Al3Cu5Ni4 in P3m1, trigonal | rMS-RPBEl (remark: doubtful: it includes the strain energy of another functional's geometry) | formation energy: -0.30 eV/atom
C2La in Fm-3m, cubic | r²SCAN-L | formation energy: 1.64 eV/atom [experimental value: C2La (I4/mmm): formation enthalpy = -17 kcal/mol (298 K)]
Al7AsSb6 in I-4m2, tetragonal | r²SCAN+rVV10 | formation energy: -0.27 eV/atom
Sn3Se4Te2 in P3m1 | r²SCAN+D3(BJ) | formation energy: -0.09 eV/atom
BCLi in P6_3/mmc, hexagonal | DFT-PBEsol | formation energy: -0.40 eV/atom
Ga2Mg3Pd4 in P-3m1, trigonal | PET-MAD-S 1.6 (machine-learned potential) | formation energy: -0.65 eV/atom
F2HK in R-3m, rhombohedral | DFT-PBEsol | formation energy: -2.34 eV/atom [experimental value: F2HK (tetragonal, I4/mcm): formation enthalpy = -920.1 kJ/mol, or -2.384 eV/atom (298 K)]
La3RhPd2Ga3 in P-62m | PET-OMAD-S (machine-learned potential) | formation energy: -0.86 eV/atom
Co2Pt7 in Fmmm | PET-OMat-S (machine-learned potential) | formation energy: -0.08 eV/atom
In7N2P5 in I-4m2, tetragonal | DFT-PBEsol | formation energy: -0.05 eV/atom
OPt2Se in P4/mmm, tetragonal | DFT-PBEsol | formation energy: 0.37 eV/atom
CoIrSr in Imma, orthorhombic | SevenNet-0 (machine-learned potential) | formation energy: 0.00 eV/atom
Al2S2SeTeZn in P1, triclinic | DFT-PBEsol | formation energy: -0.79 eV/atom
Br2CaCl4KSb in C2, monoclinic | r²SCAN+rVV10 | formation energy: -1.85 eV/atom
Hg2K2SSeTe in Cm, monoclinic | DFT (LDA) (remark: doubtful: it includes the strain energy of another functional's geometry) | formation energy: -0.66 eV/atom
InO6V2 in C2/m, monoclinic | WC (remark: doubtful: it includes the strain energy of another functional's geometry) | formation energy: -2.18 eV/atom
Ir3Co4 in R3m | DFT (LDA) (remark: doubtful: it includes the strain energy of another functional's geometry) | formation energy: 0.11 eV/atom
Ca3LaSe4 in Cmmm, orthorhombic | DFT-HSE06 (remark: doubtful: it includes the strain energy of another functional's geometry) | formation energy: -2.17 eV/atom
CaCl6Li2Pb in R3, rhombohedral | DFT-HSE06 | formation energy: -1.88 eV/atom
Al5Cu4Ni in P4/mmm, tetragonal | AM05 | formation energy: -0.29 eV/atom
In2Hf3N4 in P-3m1 | PET-OMat-S (machine-learned potential) | formation energy: -0.54 eV/atom
AsGeLa4Te2 in P2/m, monoclinic | DFT-r2SCAN | formation energy: -1.72 eV/atom
PbAl2SnO6 in Amm2 | r²SCAN+rVV10 | formation energy: -2.40 eV/atom
Lu3N9OSi5 in Pbcm, orthorhombic | DFT-HSE06 | formation energy: -1.63 eV/atom